Computed values

CCSD(T)//ωB97X-D3(BJ) gives the gas-phase dissociative ionization e⁻ + SnEtCl3 → SnCl3⁺ + C2H5 + 2 e⁻ (remark: not checked against measurements) an Eth (thermochemical, 0 K) of 11.50 eV.
ωB97M-V//ωB97X-D3(BJ) gives the gas-phase dissociative electron attachment e⁻ + PMe2(OiPr) → PMe2⁻ + OiPr (remark: not checked against measurements) an Eth (thermochemical, 0 K) of 3.10 eV.
CCSD(T)//ωB97X-D3(BJ) gives the gas-phase dissociative ionization e⁻ + 4-MeOC6H4NH2 → C6H6N (SMILES Nc1cc[c]cc1) + OCH3⁺ (rearranged) + 2 e⁻ (parent molecule: 4-methoxyaniline) an Eth (thermochemical, 0 K) of 11.46 eV.
ωB97M-V//ωB97X-D3(BJ) gives the gas-phase dissociative ionization e⁻ + SbMe2(NEt2) → SbMe(NEt2)⁺ + CH3 + 2 e⁻ (remark: not checked against measurements) an Eth (thermochemical, 0 K) of 8.72 eV.
PBE0-D3(BJ)//ωB97X-D3(BJ) gives the gas-phase dissociative electron attachment e⁻ + AsMe2(tBu) → AsMe2 + tBu⁻ (remark: not checked against measurements) an Eth (thermochemical, 0 K) of 2.54 eV.
CCSD(T)//ωB97X-D3(BJ) predicts that Cl atom elimination from AuCl(PF3) upon gas-phase electron capture to leave the Au(PF3)⁻ anion (remark: not checked against measurements) has an Eth (thermochemical, 0 K) of 2.33 eV.
ωB97M-V//ωB97X-D3(BJ) gives the gas-phase dissociative electron attachment e⁻ + La(NMe2)2(OH) → La(NMe2)2 + OH⁻ (remark: not checked against measurements) an Eth (thermochemical, 0 K) of 3.57 eV.
PBE0-D3(BJ)//ωB97X-D3(BJ) gives the dissociative (e,2e) ionization of gas-phase Fe(CO)3(PF3) to CO⁺ and neutral Fe(CO)2(PF3) (remark: not checked against measurements; the double hybrid and the other functionals disagree; a ground state's spin is unsure) an Eth (thermochemical, 0 K) of 15.55 eV.
CCSD(T)//ωB97X-D3(BJ) gives the gas-phase dissociative ionization e⁻ + SnMe(OMe)2 → SnMe(OMe) + OCH3⁺ (rearranged) + 2 e⁻ (remark: not checked against measurements) an Eth (thermochemical, 0 K) of 9.00 eV.
CCSD(T)//ωB97X-D3(BJ) predicts that electron-impact dissociative attachment of CoI(CO)3 gas forming Co(CO)3 and I⁻ (remark: not checked against measurements; some of this molecule's thresholds have a large triples correction; a ground state's spin is unsure; spin-contaminated) has an Eth (thermochemical, 0 K) of -0.56 eV.
PBE0-D3(BJ)//ωB97X-D3(BJ) predicts that the gas-phase dissociative ionization e⁻ + MnCp(CO)2(NH3) → Mn(CO)2(NH3)⁺ + Cp + 2 e⁻ (remark: not checked against measurements) has an Eth (thermochemical, 0 K) of 9.20 eV.
ωB97M-V//ωB97X-D3(BJ) gives the gas-phase dissociative electron attachment e⁻ + Co(NH2)(cod) → Co(cod) + NH2⁻ (cod: 1,5-cyclooctadiene) (remark: not checked against measurements; spin-contaminated) an Eth (thermochemical, 0 K) of 2.66 eV.
PBE0-D3(BJ)//ωB97X-D3(BJ) predicts that the gas-phase ion-pair formation e⁻ + W(CO)5(PMe3) → W(CO)5⁻ + PMe3⁺ + e⁻ (remark: not checked against measurements) has an Eth (thermochemical, 0 K) of 7.70 eV.
PBE0-D3(BJ)//ωB97X-D3(BJ) predicts that the gas-phase dissociative ionization e⁻ + Mo(NtBu)(NMe2)2 → Mo(NtBu)(NMe2) + NMe2⁺ (rearranged) + 2 e⁻ (remark: not checked against measurements; a ground state's spin is unsure) has an Eth (thermochemical, 0 K) of 8.75 eV.
CCSD(T)//ωB97X-D3(BJ) gives the gas-phase dissociative electron attachment e⁻ + Si(CH2tBu)Cl3 → Si(CH2tBu)Cl2⁻ + Cl (remark: not checked against measurements) an Eth (thermochemical, 0 K) of 2.49 eV.
CCSD(T)//ωB97X-D3(BJ) predicts that the gas-phase dissociative electron attachment e⁻ + ZnMe(iBu) → Zn(iBu)⁻ + CH3 (remark: not checked against measurements) has an Eth (thermochemical, 0 K) of 2.34 eV.
ωB97M-V//ωB97X-D3(BJ) gives the gas-phase dissociative ionization e⁻ + FeCpEt(CO)2 → FeCpEt(CO)⁺ + CO + 2 e⁻ (remark: not checked against measurements) an Eth (thermochemical, 0 K) of 7.81 eV.
ωB97M-V//ωB97X-D3(BJ) predicts that the gas-phase ion-pair formation e⁻ + Mo(vtms)(CO)5 → Mo(CO)5⁻ + SiMe3(vinyl)⁺ + e⁻ (vtms: vinyltrimethylsilane) (remark: not checked against measurements) has an Eth (thermochemical, 0 K) of 8.58 eV.
ωB97M-V//ωB97X-D3(BJ) gives the gas-phase dissociative electron attachment e⁻ + Cu(MeCp)2 → Cu(MeCp)⁻ + MeCp (remark: not checked against measurements) an Eth (thermochemical, 0 K) of 1.25 eV.
CCSD(T)//ωB97X-D3(BJ) predicts that the gas-phase dissociative electron attachment e⁻ + La(SiMe3)Cl2 → La(SiMe3)Cl⁻ + Cl (remark: not checked against measurements; spin-contaminated) has an Eth (thermochemical, 0 K) of 4.17 eV.
r2SCAN-D4//ωB97X-D3(BJ) gives the gas-phase dissociative electron attachment e⁻ + Cr(CO)5(N2) → Cr(CO)4(N2)⁻ + CO (remark: not checked against measurements; the double hybrid and the other functionals disagree) an Eth (thermochemical, 0 K) of -0.46 eV.
PBE0-D3(BJ)//ωB97X-D3(BJ) predicts that the gas-phase dissociative ionization e⁻ + CrO2(OH)(OtBu) → CrO2(OtBu)⁺ + OH + 2 e⁻ (remark: not checked against measurements) has an Eth (thermochemical, 0 K) of 12.78 eV.
ωB97M-V//ωB97X-D3(BJ) predicts that the gas-phase dissociative electron attachment e⁻ + Se(NHMe)(NEtMe) → Se(NHMe)⁻ + NEtMe (remark: not checked against measurements) has an Eth (thermochemical, 0 K) of 0.48 eV.
ωB97M-V//ωB97X-D3(BJ) gives the gas-phase dissociative electron attachment e⁻ + La(NH2)(NMe2)2 → La(NH2)(NMe2) + NMe2⁻ (remark: not checked against measurements) an Eth (thermochemical, 0 K) of 3.05 eV.